DFT results

According to r2SCAN ΔSCF on r2SCAN+rVV10 geometries, a surface Mo atom (bonded to H and 10 Mo, and to O of the adsorbate; 0.1 Å above the adsorbate-free surface's top heavy atom) beside reacted MeOH (split into CH3O (on Mo) and H (on Mo)) on bare Mo(110) surface (coverage 0.89 per nm²) (remark: other products may be lower) has a Mo 3d5/2 BE (vs. E$_F$, one-point calibration to experiment) of 227.92 eV, a Mo 3d5/2 chemical shift referenced to the substrate's own Mo 3d5/2 line of 0.02 eV, an initial-state Mo 3d5/2 chemical shift referenced to the substrate signal of 0.17 eV and a final-state component of the Mo 3d5/2 CLS (referenced to the substrate line) of -0.15 eV.
According to LAK ΔSCF on r2SCAN geometries, the mean line of the regular Mo atoms inside the electrode in a stack of Mo(110)–monoclinic HfO$_2$(010)–Mo(110) junction with O added at an areal density of 5.6 nm⁻² (remark: one small model of the interface) has a Mo 3d5/2 BE (vs. E$_F$, calibrated to one measured line) of 228.19 eV.
According to r2SCAN ΔSCF on r2SCAN+rVV10 geometries, a Mo atom (bonded to 6 C, and to 2 Co of the surface) of intact adsorbed Mo(CO)6 on bare Co(0001) surface (coverage 1.19 per nm²) (remark: its lab check passed, but had no case like this; its calibration, in a metal, may not carry over; at best metastable, as a reacted form is lower; less sure for a transition metal in a compound) has a Mo 3d5/2 BE (vs. E$_F$, one-point calibration to experiment) of 227.86 eV.
At the RPBE ΔSCF on r2SCAN+rVV10 geometries level, a Mo atom (bonded to 6 C) of intact adsorbed Mo(CO)6 on pristine TiN(100) (coverage 0.86 per nm²) (remark: its lab check passed, but had no case like this; its calibration, in a metal, may not carry over; less sure for a transition metal in a compound) shows a Mo 3d5/2 BE (vs. E$_F$, one-point calibration to experiment) of 228.69 eV.
According to r2SCAN ΔSCF on r2SCAN+rVV10 geometries, a Mo atom (in C5MoO5; bonded to 5 C, and to 2 Pt of the surface) of the adsorbed product of the step Mo(CO)6 → Mo(CO)5* + CO* on bare Pt(111) surface (coverage 0.94 per nm²) (remark: its lab check passed, but had no case like this; the program warned about the relaxation's electronic state; its calibration, in a metal, may not carry over; the product may have lower forms; less sure for a transition metal in a compound) has a Mo 3d5/2 BE (vs. E$_F$, one-point calibration to experiment) of 227.68 eV.
At the HSE06 ΔSCF on r2SCAN+rVV10 geometries level, a Mo atom (in C6H18MoN3; bonded to 3 N, and to 3 O of the surface) of reacted Mo(NMe2)4 (split into C6H18MoN3 (on O) and C2H6N (on Si)) on dried a-SiO$_2$ slab with a free OH coverage of 1.4 nm⁻² and strained Si exposed at the surface (coverage 0.69 per nm²) (remark: its lab check passed, but had no case like this; one small patch, and a learned potential made the glass; the surface is metastable, as it has a lower form; its calibration, in a metal, may not carry over; other products may be lower; less sure for a transition metal in a compound) shows a Mo 3d5/2 core-level binding energy (CLBE, from the surface's pre-adsorption vacuum level, aligned to one measured peak) of 234.67 eV.